First-principles data

Q: What does r2SCAN on r2SCAN+rVV10 geometries give for a C atom (in C6H18N3Sn; bonded to 3 H and N; C-N 1.41 Å) of reacted Sn(NMe2)4 (split into C6H18N3Sn (on Ru) and C2H6N (on Ru)) on Ru(0001), with a quarter layer of O in hcp hollows (2×2) (coverage 0.99 per nm²) (remark: other products may be lower)?
A: The atoms-in-molecules (AIM) charge on C in the ground state is 0.42 e, the final-state partial charge on C from Bader analysis, including the charge of the core hole is -0.71 e and the adsorbate Bader electron gain in the core-hole state (overstates charge transfer) is 0.61.

Task: estimate the r2SCAN on r2SCAN+rVV10 geometries result for a C atom (in CH3; bonded to 3 H, and to 2 Ru and Al of the surface) of reacted SiMe3(OMe) (split into C3H9OSi (on Al and Ru) and CH3 (on Al and Ru)) on clean (110)-oriented RuAl surface (adsorption density 1.00 nm⁻²) (remark: other products may be lower).
Answer: atoms-in-molecules (AIM) charge on C in the ground state -0.61 e, final-state partial charge on C from Bader analysis, including the charge of the core hole -1.28 e and adsorbate Bader electron gain in the core-hole state (overstates charge transfer) 0.63

Task: estimate the r2SCAN on r2SCAN+rVV10 geometries result for a C atom (in C4H12N, which has no bond to the surface; bonded to 3 H and C) of reacted BuNH2 (turned into C4H12N (with H from the slab, with no bond to the surface)) on fully oxygen-covered TiN(111), with the O adatoms extending the N sublattice and a third of them carrying H (adsorption density 1.08 nm⁻²) (remark: an idealized termination; other products may be lower).
Answer: atoms-in-molecules (AIM) charge on C in the ground state -0.01 e

Q: What does r2SCAN on r2SCAN+rVV10 geometries give for a C atom (bonded to H, C and Si) of gaseous vinyltrimethylsilane (SiMe3(vinyl)) (one molecule in free space)?
A: The atoms-in-molecules (AIM) charge on C in the ground state is -0.63 e and the final-state partial charge on C from Bader analysis, including the charge of the core hole is -1.41 e.

Task: estimate the r2SCAN on r2SCAN+rVV10 geometries result for a C atom (in a molecule with no bond to the surface; bonded to H and 2 O) of intact adsorbed HCOOH on amorphous SiO2 with 4.1 OH per nm² (coverage 0.69 per nm²) (remark: one small patch, and a learned potential made the glass; the surface is metastable, as it has a lower form).
Answer: atoms-in-molecules (AIM) charge on C in the ground state 1.64 e

Q: What does r²SCAN give for C at a vacancy trap on the Rh sublattice of RhAl (Pm-3m, cubic) (C coordinated by 4 Al and 1 Rh)?
A: The C Bader charge is -2.34 e and the QTAIM atomic basin volume of C is 15.1 Å^3.

Task: estimate the r²SCAN result for the germanium-hydrogen pair (Ge$_{Si}$–H$_{i}$) in 4H-SiC (4H host, defect of charge +1 at the Si site having 4 C atoms between 1.89 and 1.90 Å away).
Answer: mean Bader charge on 2 C atoms at 3.4 Å from the defect centre -2.77 e, mean Bader charge on 2 Si atoms at 3.9 Å from the defect centre 2.77 e, Bader charge of one Si atom 4.0 Å from the defect center 2.76 e and Bader charge of one Si atom 4.4 Å from the defect center 2.77 e

Task: estimate the r2SCAN on r2SCAN+rVV10 geometries result for a C atom (in C2H5; bonded to 3 H and C) of reacted ZnEt2 (split into C2H5Zn (on Al) and C2H5 (on Al)) on bare Al(111) surface (adsorption density 0.91 nm⁻²) (remark: other products may be lower).
Answer: atoms-in-molecules (AIM) charge on C in the ground state -0.02 e, final-state partial charge on C from Bader analysis, including the charge of the core hole -1.12 e and adsorbate Bader electron gain in the core-hole state (overstates charge transfer) 0.49

Q: What does r2SCAN on r2SCAN+rVV10 geometries give for a C atom (bonded to 2 O, and to N of the surface) of intact adsorbed CO2 on bare AlN(10-10) (coverage 1.08 per nm²) (remark: less sure, as electrons probably drifted into a level that the hole pulls down)?
A: The final-state partial charge on C from Bader analysis, including the charge of the core hole is 0.69 e and the adsorbate Bader electron gain in the core-hole state (overstates charge transfer) is 0.95.

Q: What does r2SCAN on r2SCAN+rVV10 geometries give for a C atom (in C8H13Pt; bonded to 3 C and Pt) of reacted Pt(MeCp)Me3 (split into C8H13Pt (on Si) and CH3 (on Si)) on bare NiSi(010), in the setting Pnma, whose b is the shortest axis (coverage 0.89 per nm²) (remark: the thin slab distorts; the surface is metastable, as it has a lower form; other products may be lower; a charge-transfer final state, so the main line may lie higher)?
A: The final-state partial charge on C from Bader analysis, including the charge of the core hole is -1.21 e and the adsorbate Bader electron gain in the core-hole state (overstates charge transfer) is 0.66.

Q: What does r2SCAN on r2SCAN+rVV10 geometries give for a C atom (in C12H15HfO; bonded to 3 C and Hf; one of 2 alike) of the adsorbed product of the step O-Hf(MeCp)2(OMe)* + H2O → O-Hf(MeCp)2(OH)* + MeOH (earlier: Hf(MeCp)2Me(OMe) binds at O-H and loses Me as CH4) on hydroxylated monoclinic HfO$_{2}$(-111) surface (2.3 terminal OH/nm², 2.3 bridging OH/nm²) (adsorption density 0.76 nm⁻²) (remark: the product may have lower forms)?
A: The atoms-in-molecules (AIM) charge on C in the ground state is -0.17 e, the final-state partial charge on C from Bader analysis, including the charge of the core hole is -1.26 e, the adsorbate Bader electron gain in the core-hole state (overstates charge transfer) is 0.15 and the max–min spread in initial-state C 1s chemical shifts among like atoms is 0.16 eV.

Q: What does r2SCAN on r2SCAN+rVV10 geometries give for a C atom (in a molecule with no bond to the surface; bonded to 2 O and C) of intact adsorbed acetic acid on Si(100)-(2×1), with one OH and one H on each dimer, and every OH on the same side of the row (coverage 0.85 per nm²) (remark: at best metastable, as a reacted form is lower)?
A: The atoms-in-molecules (AIM) charge on C in the ground state is 1.64 e.

Q: What does r²SCAN give for a carbon interstitial defect (C$_{i}$) in monoclinic Ga$_{2}$O$_{3}$ (charge +2, atom: C with 2 O at 1.27 to 1.31 Å and 1 Ga at 1.96 Å, part of the defect)?
A: The QTAIM atomic charge of C in the ground state is 1.26 e.

Q: What does r2SCAN on r2SCAN+rVV10 geometries give for a C atom (bonded to 2 O and C) of intact adsorbed acetic acid on bare Ir(111) surface (adsorption density 0.98 nm⁻²)?
A: The atoms-in-molecules (AIM) charge on C in the ground state is 1.57 e, the final-state partial charge on C from Bader analysis, including the charge of the core hole is 0.35 e and the adsorbate Bader electron gain in the core-hole state (overstates charge transfer) is 0.87.

Q: What does r2SCAN on r2SCAN+rVV10 geometries give for a C atom (bonded to H and 2 C; one of 2 alike) of gaseous thiophene (one molecule in free space)?
A: The atoms-in-molecules (AIM) charge on C in the ground state is 0.11 e and the final-state partial charge on C from Bader analysis, including the charge of the core hole is -1.20 e.

Q: What does r2SCAN on r2SCAN+rVV10 geometries give for a C atom (bonded to H, C and S; one of 2 alike) of intact adsorbed thiophene on Mo(110)-(2×1) with 0.5 ML of O in threefold hollow sites (adsorption density 0.89 nm⁻²)?
A: The atoms-in-molecules (AIM) charge on C in the ground state is -0.41 e, the final-state partial charge on C from Bader analysis, including the charge of the core hole is -1.30 e and the adsorbate Bader electron gain in the core-hole state (overstates charge transfer) is 0.62.